DFT results

C12H13N5O2 [#2] was studied in r2SCAN+rVV10, where its mean Bader basin volume (C) equals 8.7 Å³, its mean Bader basin volume (H) equals 5.8 Å³, its mean Bader basin volume (O) equals 15.0 Å³ and its mean Bader basin volume (N) equals 14.6 Å³.
GaPSe4 [#112] was studied in r2SCAN+rVV10, where its mean Bader basin volume (Ga) equals 13.8 Å³, its mean Bader basin volume (P) equals 15.2 Å³ and its mean Bader basin volume (Se) equals 34.0 Å³.
In2RuCe [#63] was studied in DFT (r2SCAN), where its mean Bader basin volume (Ce) equals 22.0 Å³, its mean Bader basin volume (Ru) equals 22.1 Å³ and its mean Bader basin volume (In) equals 22.9 Å³.
CoMnCaAs2 [#8] was studied in DFT (r2SCAN), where its mean Bader basin volume (Ca) equals 14.6 Å³, its mean Bader basin volume (Mn) equals 12.8 Å³, its mean Bader basin volume (Co) equals 14.2 Å³ and its mean Bader basin volume (As) equals 29.4 Å³.
Within DFT (r2SCAN), Sn2AlPd9 [#123] is found to have a mean Bader basin volume (Pd) of 16.4 Å³, a mean Bader basin volume (Al) of 7.5 Å³ and a mean Bader basin volume (Sn) of 15.4 Å³.
PdYBaSe3 [#11] was studied in r2SCAN+rVV10, where its mean Bader basin volume (Ba) equals 27.0 Å³, its mean Bader basin volume (Y) equals 15.2 Å³, its mean Bader basin volume (Pd) equals 19.2 Å³ and its mean Bader basin volume (Se) equals 33.7 Å³.
Within DFT (r2SCAN), AlCo2ScC [#63] is found to have a mean Bader basin volume (Sc) of 10.4 Å³, a mean Bader basin volume (Co) of 16.5 Å³, a mean Bader basin volume (Al) of 6.7 Å³ and a mean Bader basin volume (C) of 12.5 Å³.
Within DFT (r2SCAN), Cu6La5O4S7 [#74] is found to have a mean Bader basin volume (La) of 19.3 Å³, a mean Bader basin volume (Cu) of 12.2 Å³, a mean Bader basin volume (O) of 13.1 Å³ and a mean Bader basin volume (S) of 23.7 Å³.
Within DFT (r2SCAN), Pd3Hf2Mg [#123] is found to have a mean Bader basin volume (Mg) of 6.0 Å³, a mean Bader basin volume (Hf) of 13.8 Å³ and a mean Bader basin volume (Pd) of 24.1 Å³.
Within DFT (r2SCAN), PdYSi3 [#10] is found to have a mean Bader basin volume (Y) of 15.2 Å³, a mean Bader basin volume (Pd) of 20.9 Å³ and a mean Bader basin volume (Si) of 17.7 Å³.
Within r2SCAN+U, Co3YBa4O12 [#8] is found to have a mean Bader basin volume (Ba) of 22.3 Å³, a mean Bader basin volume (Y) of 11.5 Å³, a mean Bader basin volume (Co) of 6.5 Å³ and a mean Bader basin volume (O) of 12.6 Å³.
Within DFT (r2SCAN), PdCr3B3 [#63] is found to have a mean Bader basin volume (Cr) of 9.6 Å³, a mean Bader basin volume (Pd) of 15.2 Å³ and a mean Bader basin volume (B) of 8.7 Å³.
Within DFT (r2SCAN), Fe7Mn2Hf3 [#166] is found to have a mean Bader basin volume (Hf) of 14.5 Å³, a mean Bader basin volume (Mn) of 13.7 Å³ and a mean Bader basin volume (Fe) of 14.1 Å³.
AgGaSe2O8 [#147] was studied in DFT (r2SCAN), where its mean Bader basin volume (Ag) equals 19.6 Å³, its mean Bader basin volume (Ga) equals 6.7 Å³, its mean Bader basin volume (Se) equals 8.0 Å³ and its mean Bader basin volume (O) equals 13.9 Å³.
Within r2SCAN+rVV10, C24H30N2O6 [#1] is found to have a mean Bader basin volume (C) of 9.2 Å³, a mean Bader basin volume (H) of 6.4 Å³, a mean Bader basin volume (O) of 16.1 Å³ and a mean Bader basin volume (N) of 14.5 Å³.
Pt2SrB [#180] was studied in DFT (r2SCAN), where its mean Bader basin volume (Sr) equals 16.3 Å³, its mean Bader basin volume (Pt) equals 22.6 Å³ and its mean Bader basin volume (B) equals 8.2 Å³.
Within DFT (r2SCAN), SnAlF5 [#71] is found to have a mean Bader basin volume (Al) of 3.1 Å³, a mean Bader basin volume (Sn) of 20.1 Å³ and a mean Bader basin volume (F) of 15.9 Å³.
Within DFT (r2SCAN), MgPtCuGa [F-43m] is found to have a mean Bader basin volume (Mg) of 5.1 Å³, a mean Bader basin volume (Pt) of 24.7 Å³, a mean Bader basin volume (Cu) of 14.5 Å³ and a mean Bader basin volume (Ga) of 13.6 Å³.
Within r2SCAN+rVV10, C7H5BrO2 [#14] is found to have a mean Bader basin volume (C) of 9.5 Å³, a mean Bader basin volume (H) of 5.1 Å³, a mean Bader basin volume (O) of 16.6 Å³ and a mean Bader basin volume (Br) of 31.6 Å³.
Within DFT (r2SCAN), Sm2GeB2O8 [Pbcn] is found to have a mean Bader basin volume (Sm) of 14.9 Å³, a mean Bader basin volume (Ge) of 7.6 Å³, a mean Bader basin volume (B) of 1.2 Å³ and a mean Bader basin volume (O) of 12.8 Å³.
Within r2SCAN+rVV10, C17H15BrO3 [#2] is found to have a mean Bader basin volume (C) of 10.0 Å³, a mean Bader basin volume (H) of 6.1 Å³, a mean Bader basin volume (O) of 15.0 Å³ and a mean Bader basin volume (Br) of 34.0 Å³.
Ga2Ge2O7 [#14] was studied in DFT (r2SCAN), where its mean Bader basin volume (Ga) equals 8.0 Å³, its mean Bader basin volume (Ge) equals 7.3 Å³ and its mean Bader basin volume (O) equals 14.4 Å³.
Al11MnY [#12] was studied in DFT (r2SCAN), where its mean Bader basin volume (Y) equals 16.5 Å³, its mean Bader basin volume (Mn) equals 19.5 Å³ and its mean Bader basin volume (Al) equals 16.4 Å³.
Within r2SCAN+rVV10, BiU [#221] is found to have a mean Bader basin volume (U) of 24.9 Å³ and a mean Bader basin volume (Bi) of 31.1 Å³.